Calculated properties

We ran revPBE on IrPtSi2 (P21/m) and found that its density of states within about 0.2 eV of the Fermi level is 0.135 states/eV per atom. When Fe3RhN (Pm-3m) (-1.6% biaxial strain in the (111) plane) is calculated with MACE-MPA-0 (machine-learned potential), the volume is 11.2 Å³/atom. When rock-salt MgS (Fm-3m) (at 5 GPa) is calculated with r2SCAN+D3(BJ)-ATM, the static permittivity is 11.7. Experimentally, MgS (rock salt, Fm-3m) at ambient pressure has a static permittivity of 11. We ran DFT (PBEsol) on NiAs-type TiSb (+3% axial strain in the [0001] direction) and found that its density of states within about 0.2 eV of the Fermi level is 0.964 states/eV per atom, its mean Fermi velocity is 2.535 10⁵ m/s, its energy relative to the unstrained cell is 3.832 meV/atom and its uniaxial stress, positive in tension is 1.916 GPa.